Simulation summary

crystal, system, theory, remark, result
amorphous oxide with a metal composition of In:Ga:Zn = 2:1:2, "O atom (neighbours Ga at 1.92 Å (which has 5 O), Zn at 2.03 Å (4 O), In at 2.19 Å (4 O), In at 2.27 Å (6 O); 2.66 Å from the defect) at an O vacancy holding two H (charge 0; as two H on metals; the missing O was bonded to 1 In, 1 Ga and 1 Zn; nearest metals Ga at 1.7 Å, Zn at 2.1 Å, In at 2.2 Å, Zn at 3.4 Å and Ga at 3.5 Å)", LAK on r2SCAN geometries, such values missed their lab check; a learned potential made the glass, ¹⁷O C_Q 2.14 MHz; η (EFG) 0.84
amorphous indium zinc oxide with an atomic In:Zn ratio of 1:2, "O atom (bonded to 2 In and 2 Zn at 2.01 to 2.23 Å), non-defective cell, melt-quench realization 4", r2SCAN meta-GGA, such values missed their lab check; a learned potential made the glass, ¹⁷O C_Q -2.30 MHz; η (EFG) 0.76
amorphous indium gallium oxide with an atomic In:Ga ratio of 1:2, "O atom (bonded to 2 In and 1 Ga; 3.13 Å from the defect) at an O vacancy holding two H (charge +2; as one H on metal and a hydroxyl; the missing O was bonded to 3 Ga; nearest metals Ga at 2.0 Å, Ga at 2.1 Å, Ga at 2.3 Å, Ga at 2.8 Å and Ga at 3.1 Å)", r2SCAN meta-GGA, such values missed their lab check; a learned potential made the glass, ¹⁷O C_Q 5.53 MHz; η (EFG) 0.36
amorphous gallium zinc oxide with an atomic Ga:Zn ratio of 2:1, "O atom (bonded to 2 Ga and 1 Zn; 3.58 Å from the defect) at an O vacancy (charge 0; the missing O was bonded to 2 Ga and 1 Zn; nearest metals Ga at 1.5 Å, Ga at 1.6 Å, Zn at 3.3 Å, Ga at 3.3 Å and Ga at 3.5 Å)", HSE06 on r2SCAN geometries, such values missed their lab check; a learned potential made the glass, ¹⁷O C_Q 5.82 MHz
amorphous gallium zinc oxide with an atomic Ga:Zn ratio of 1:1, "O atom (bonded to 2 Ga and 1 Zn; 3.13 Å from the defect) at an O vacancy with one H 2.2 Å away (charge -1; as H on metal; the missing O was bonded to 1 Ga and 3 Zn; the metals nearest to the vacant site are Zn at 1.5 Å, Zn at 1.9 Å, Zn at 2.1 Å, Ga at 2.3 Å and Ga at 3.4 Å)", LAK on r2SCAN geometries, such values missed their lab check; a learned potential made the glass; the structure isn't a minimum in HSE06; metals trap two of the electrons, ¹⁷O C_Q 4.64 MHz
amorphous indium zinc oxide with an atomic In:Zn ratio of 1:5, "O atom (bonded to 4 Zn at 1.96 to 2.08 Å) (the higher in coupling of 2 such), non-defective cell, melt-quench realization 5", r2SCAN meta-GGA, such values missed their lab check; a learned potential made the glass, ¹⁷O C_Q -2.17 MHz; η (EFG) 0.82
amorphous indium zinc oxide with an atomic In:Zn ratio of 5:1, "O atom (bonded to 4 In at 2.05 to 2.47 Å) (the higher in coupling of 2 such), non-defective cell, melt-quench realization 7", r2SCAN meta-GGA, such values missed their lab check; a learned potential made the glass, ¹⁷O C_Q -3.29 MHz; η (EFG) 0.75
amorphous In-Ga oxide (In:Ga = 2:1), "O atom (bonded to 2 In and 1 Ga; 2.53 Å from the defect) at an O vacancy holding one H (charge -1; as H on metal; the missing O was bonded to 2 In and 2 Ga; nearest metals In at 1.9 Å, Ga at 2.1 Å, In at 2.2 Å, Ga at 2.3 Å and Ga at 3.4 Å)", r2SCAN meta-GGA, "such values missed their lab check; a learned potential made the glass; it may ionize in a larger cell; metals trap two of the electrons, and in HSE06 such forms are almost never as stable as charge +1; includes a lasting rearrangement of the glass", ¹⁷O C_Q 5.18 MHz; η (EFG) 0.77